Crystal & System & Theory & Remark & E$_{TS}$ relative to the gas-phase reactant [eV] \\
\hline
loss of CH$_{3}$CH(CH$_{2}$)CH$_{3}$ from cyclopentadienyl Al(CH$_{3}$CH(CH$_{2}$)CH$_{3}$)2(Cp)* to give Al(CH$_{3}$CH(CH$_{2}$)CH$_{3}$)(Cp)* and CH$_{3}$CH(CH$_{2}$)CH$_{3}$* on the Al termination of Ni$_{2}$Al$_{3}$(10-11) & - & optB88-vdW//rev-vdW-DF2 & the same calculation in rev-vdW-DF2 missed its lab check & -1.66 \\
HCl* → Cl* + H* on Cl-precovered Rh(211) (5.6 Cl atoms/nm²) & 1.07 nm² of surface per periodic cell & rev-vdW-DF2 & this method missed its lab check on clean surfaces' barriers; any barrier to entering the layer is left out & -0.43 \\